DFT results

Crystal & Case & Functional & Remark & Result \\
\hline
gaseous TaEtCl⁻ & triplet, anion of: chloro(ethyl)tantalum & ωB97X-D3(BJ) & a ground state's spin is unsure & centre-to-ligand Ta–C distance 2.158 Å; Ta-Cl internuclear distance 2.379 Å; θ(C–Ta–Cl) 158 degrees \\
gaseous Ta(vinyl)Cl4 & name: tetrachloro(vinyl)tantalum & ωB97X-D3(BJ) & - & centre-to-ligand Ta–C distance 2.120 Å; shortest center-to-ligand Ta-Cl distance 2.280 Å; longest centre–ligand distance r$_{max}$(Ta–Cl) 2.314 Å; smallest angle between Ta–C and Ta–Cl bonds at the same Ta atom 85 degrees; maximum C-Ta-Cl angle 118 degrees; minimum Cl-Ta-Cl angle 91 degrees \\
gaseous TaEtCl3⁻ & triplet, anion of: trichloro(ethyl)tantalum & ωB97X-D3(BJ) & a ground state's spin is unsure & centre-to-ligand Ta–C distance 2.181 Å; centre-to-ligand Ta–Cl distance 2.394 Å; smallest angle between Ta–C and Ta–Cl bonds at the same Ta atom 101 degrees; maximum C-Ta-Cl angle 107 degrees; minimum Cl-Ta-Cl angle 110 degrees; θ$_{max}$(Cl–Ta–Cl) 115 degrees \\
gaseous TaEt & name: ethyltantalum & ωB97X-D3(BJ) & - & centre-to-ligand Ta–C distance 2.092 Å \\
gaseous Ta(tBu)F4 & - & PBE0-D3(BJ) & - & distance from the central Ta to the ligand C atom 2.139 Å; shortest Ta-F distance, centre to ligand 1.857 Å; longest Ta-F bond length, centre to ligand 1.880 Å; IAO atomic charge at the Ta centre 2.06 e; net Bader charge on the Ta center 2.98 e \\
gaseous TaMe3⁻ & doublet, anion of: trimethyltantalum & ωB97X-D3(BJ) & a ground state's spin is unsure & centre-to-ligand Ta–C distance 2.194 Å; minimum C-Ta-C angle 99 degrees; θ$_{max}$(C–Ta–C) 131 degrees \\
gaseous Ta(nPr)F4 & - & PBE0-D3(BJ) & - & distance from the central Ta to the ligand C atom 2.124 Å; shortest Ta-F distance, centre to ligand 1.853 Å; longest Ta-F bond length, centre to ligand 1.878 Å; IAO atomic charge at the Ta centre 2.08 e; net Bader charge on the Ta center 3.01 e \\
gaseous TaEtCl4 & name: tetrachloro(ethyl)tantalum & ωB97X-D3(BJ) & - & centre-to-ligand Ta–C distance 2.136 Å; shortest center-to-ligand Ta-Cl distance 2.270 Å; longest centre–ligand distance r$_{max}$(Ta–Cl) 2.316 Å; smallest angle between Ta–C and Ta–Cl bonds at the same Ta atom 86 degrees; maximum C-Ta-Cl angle 119 degrees; minimum Cl-Ta-Cl angle 91 degrees \\
gaseous TaMe & name: methyltantalum & ωB97X-D3(BJ) & - & Ta-C internuclear distance 2.093 Å \\